DFT results

Calculations on Ti₂Co₂Ag [P4/mbm] with r2SCAN yield a net magnetic moment of 0.00 μB per atom.
With r2SCAN, we obtain for Rb₃KTc₂O₈ [P-3m1] a net magnetic moment of 0.14 μB per atom.
With r2SCAN, we obtain for Sc₇P₃ [P6₃mc] a net magnetic moment of 0.11 μB per atom.
With r2SCAN, we obtain for Cs₂Ag(CO₃)₂ [C2/m] a net magnetic moment of 0.00 μB per atom.
Calculations on FeNi3Al [C2/m] with r2SCAN yield a net magnetic moment of 0.77 μB per atom.
With r2SCAN, we obtain for YNbNi₁₀ [Pmmm] a net magnetic moment of 0.27 μB per atom.
Calculations on La₂MgMnO₆ [R-3] with r2SCAN+U yield a net magnetic moment of 0.00 μB per atom.
With r2SCAN, we obtain for K₂PuF₇ [C2/c] a net magnetic moment of 0.30 μB per atom.
With r2SCAN, we obtain for VFeCoSn [F-43m] a net magnetic moment of 0.53 μB per atom.
Calculations on Li₃Pu₃VS₈ [R-3m] with r2SCAN yield a net magnetic moment of 1.07 μB per atom.
With r2SCAN, we obtain for RaFe₂S₃ [Amm2] a net magnetic moment of 0.00 μB per atom.
With r2SCAN, we obtain for Y₁₀CoAl₃ [P6₃/mmc] a net magnetic moment of 0.11 μB per atom.